- CaPd5 in P6/mmm, +0.8% biaxial strain in the (0001) plane: DFT-PBEsol average DOS within approximately ±0.2 eV of the Fermi level 0.852 states/eV per atom, ΔE vs. the undeformed cell 1.492 meV atom⁻¹, average of the two in-plane principal stresses (tension taken as positive) 1.742 GPa
- SrFeNO2 in P4/mmm, at 2.5 GPa: DFT-PBEsol average DOS within approximately ±0.2 eV of the Fermi level 0.434 states/eV per atom, spin polarization near the Fermi level -13.43 %, maximum atom-resolved spin moment 1.882 Bohr magnetons
- SrP₂ in I4/mmm, no. 139: DFT-PBE average DOS within approximately ±0.2 eV of the Fermi level 0.580 states/eV per atom, ⟨v_F⟩ 6.053 10⁵ m/s
- NiCuAl₂ in P4mm, no. 99: BLYP average DOS within approximately ±0.2 eV of the Fermi level 0.312 states/eV per atom, ⟨v_F⟩ 6.801 10⁵ m/s